* hexagonal Laves phase Os₂Y, Hf_Y, 25% Hf substitution: WC density of electronic states g(E) within roughly 0.4 eV on either side of the Fermi level 0.929 states/eV per atom
* Al₆TaTi [#65], biaxial ε∥ = +1.5% on (001) ≡ {110}_tet: DFT (PBE) density of electronic states g(E) within roughly 0.4 eV on either side of the Fermi level 0.306 states/eV per atom